Al2CTe (space group R3m), [1-100]–[0001] shear strain: +1.5% | rev-vdW-DF2 | wavenumber of the lowest-lying optical phonon at the Brillouin zone centre (negative if imaginary): 110.1 cm⁻¹
Na3MnCPO7 (space group P21/m), +1% uniaxial strain along [001] | MACE-MPA-0 (machine-learned potential) | strain energy per atom: 0.330 meV/atom | σ_uniaxial (tensile > 0): 0.855 GPa
Sr2HfSnO6 (space group C2/m), at 1.5 gigapascals | optB88-vdW (remark: doubtful) | hole effective mass m_h* harmonically averaged over directions: 2.206 m0
SnGe2SiO8 (space group P3) | HSE06@PBE | computed smallest direct gap: 4.860 eV
Mo3SnSe8 (space group P-6m2) | GFN1-xTB (tight binding) (remark: doubtful: it relaxed to a cell whose proportions differ from the given one's by over 8%) | computed band gap E_g: 0.0 eV
Mg3Zn5Te8 (space group Pmm2), Pmm2 configuration, 54% heteroatomic pairs | PET-MAD-S 1.6 (machine-learned potential) (remark: without LO-TO splitting) | highest phonon wavenumber at q = 0 (without LO–TO splitting): 278 cm⁻¹
Cd3Zn2S5 (space group R3m), uniaxial [11-20] strain of -2% | DFT (PBE) | electron band mass: 0.14 m0
L10 MnGa (space group P4/mmm), at 6 GPa | DFT (PBE) | ΔV/V_0: -3.858 %